Computed values

## As1 Fe2 O6 Sb1 (space group R3m)
GGA-PBE results
remark: not the ground state
net magnetic moment: 0.99 μB per atom